Q: What does PET-OMAD-S (machine-learned potential) give for CaPtGa6 [P4/mmm] (+1% biaxial strain in the (001) plane, other dimensions held)?
A: The energy relative to the unstrained cell is 1.663 meV/atom and the mean in-plane stress, positive in tension is 1.401 GPa.

Q: What does SevenNet-0 (machine-learned potential) give for rhombohedral RhYH6 [R-3m, No. 166] (-2% uniaxial strain along [0001])?
A: The energy relative to the unstrained cell is 1.141 meV/atom and the uniaxial stress, positive in tension is -2.086 GPa.

Q: What does MACE-MPA-0 (machine-learned potential) give for orthorhombic Zn3SeTe2 [C222, No. 21] (+1.5% biaxial strain in the (001) plane, other dimensions held)?
A: The energy relative to the unstrained cell is 3.875 meV/atom and the mean in-plane stress, positive in tension is 1.614 GPa.

Task: estimate the r²SCAN result for tetragonal Hf2Ge [I4/mcm, No. 140] (+0.8% biaxial strain in the (110) plane).
Answer: energy relative to the unstrained cell 2.178 meV/atom and mean in-plane stress, positive in tension 2.257 GPa

Task: estimate the SevenNet-l3i5+D3(BJ) (machine-learned potential) result for tetragonal SrSb4O6Br2 [I4/mmm, No. 139] (+1.5% biaxial strain in the (001) plane).
Answer: energy relative to the unstrained cell 3.702 meV/atom and mean in-plane stress, positive in tension 2.214 GPa

Task: estimate the PET-OMat-S+D3(BJ) (machine-learned potential) result for rhombohedral TiZrSe2H2Br2 [R3m, No. 160] (-2.25% biaxial strain in the (0001) plane).
Answer: energy relative to the unstrained cell 11.66 meV/atom and mean in-plane stress, positive in tension -5.010 GPa

Task: estimate the rVV10 result for nevskite (BiSe) [P-3m1] (-1.5% uniaxial strain along [1-100]).
Answer: energy relative to the unstrained cell 0.912 meV/atom and uniaxial stress, positive in tension -0.720 GPa

Task: estimate the PET-OMAD-S (machine-learned potential) result for tetragonal Hf3Ge2 [P4/mbm, No. 127] (+6.75% shear strain between [001] and [110]).
Answer: energy relative to the unstrained cell 24.12 meV/atom and shear stress 6.225 GPa

Q: What does SevenNet-l3i5 (machine-learned potential) give for trigonal cerium(III) oxide [P-3m1, No. 164] (-4.5% biaxial strain in the (11-20) plane, other dimensions held)?
A: The energy relative to the unstrained cell is 54.54 meV/atom and the mean in-plane stress, positive in tension is -13.85 GPa.

Q: What does MACE-MPA-0 (machine-learned potential) give for rhombohedral Zn17Y2 [R-3m, No. 166] (+2.4% biaxial strain in the (0001) plane)?
A: The energy relative to the unstrained cell is 8.677 meV/atom and the mean in-plane stress, positive in tension is 3.423 GPa.

Task: estimate the r²SCAN result for orthorhombic TiSiGe [Fdd2, No. 43] (+3% uniaxial strain along [100]) (remark: doubtful).
Answer: energy relative to the unstrained cell 9.228 meV/atom

Task: estimate the GGA-PBEsol result for beta-germanium nitride [P63/m, No. 176] (+2.4% shear strain between [1-100] and [11-20]).
Answer: energy relative to the unstrained cell 1.529 meV/atom and shear stress 1.633 GPa

Task: estimate the r²SCAN result for B20 CoSi [P213] (+2% uniaxial strain along [111]).
Answer: energy relative to the unstrained cell 4.201 meV/atom and uniaxial stress, positive in tension 6.404 GPa

Q: What does PET-OMat-S (machine-learned potential) give for orthorhombic ordered W0.5Mo0.5 [Cmm2, No. 35] (+1% biaxial strain in the (001) plane)?
A: The energy relative to the unstrained cell is 4.570 meV/atom and the mean in-plane stress, positive in tension is 4.456 GPa.

Q: What does r²SCAN give for orthorhombic Cu2Rb2STe [Amm2, No. 38] (+3% uniaxial strain along [010], other dimensions held)?
A: The energy relative to the unstrained cell is 1.824 meV/atom and the uniaxial stress, positive in tension is 0.637 GPa.

Task: estimate the Stillinger-Weber (force field) result for trigonal Zn3Hg3Se4Te2 [P3m1, No. 156] (-3% uniaxial strain along [0001]).
Answer: energy relative to the unstrained cell 5.124 meV/atom and uniaxial stress, positive in tension -1.985 GPa

Q: What does PET-OMAD-S (machine-learned potential) give for η-Sn4Au [Ccce, No. 68] (+2.25% shear strain between [100] and [010])?
A: The energy relative to the unstrained cell is 0.296 meV/atom and the shear stress is 0.166 GPa.

Q: What does AM05 give for cubic PbAu2 [Fd-3m, No. 227] (-1.5% biaxial strain in the (001) plane)?
A: The energy relative to the unstrained cell is 3.659 meV/atom and the mean in-plane stress, positive in tension is -1.410 GPa.

Q: What does GGA-PBEsol give for monoclinic Cu3TlSe2 [C2/m, No. 12] (+1.5% biaxial strain in the (001) plane)?
A: The energy relative to the unstrained cell is 1.741 meV/atom and the mean in-plane stress, positive in tension is 0.970 GPa.

Q: What does PET-OMat-S (machine-learned potential) give for Co3Pd5 [P4/mmm] (-3% biaxial strain in the (001) plane)?
A: The energy relative to the unstrained cell is 18.23 meV/atom and the mean in-plane stress, positive in tension is -7.512 GPa.

Task: estimate the SevenNet-0 (machine-learned potential) result for Nb3AlN2 [P63/mmc] (-1% biaxial strain in the (0001) plane).
Answer: energy relative to the unstrained cell 0.509 meV/atom and mean in-plane stress, positive in tension -0.497 GPa

Q: What does PET-OMat-S (machine-learned potential) give for tetragonal ordered Hf0.25Zr0.75O2 [I-42m, No. 121] (+1.5% biaxial strain in the (100) plane)?
A: The energy relative to the unstrained cell is 5.594 meV/atom and the mean in-plane stress, positive in tension is 4.974 GPa.

Q: What does PET-MAD-S 1.6 (machine-learned potential) give for trigonal Ge4Si7C [P3m1, No. 156] (-1.5% biaxial strain in the (0001) plane)?
A: The energy relative to the unstrained cell is 5.468 meV/atom and the mean in-plane stress, positive in tension is -3.105 GPa.

Task: estimate the PET-OMAD-S (machine-learned potential) result for TiNbGe2Si2 [C2] (-2.4% uniaxial strain along [010]).
Answer: energy relative to the unstrained cell 6.857 meV/atom and uniaxial stress, positive in tension -6.275 GPa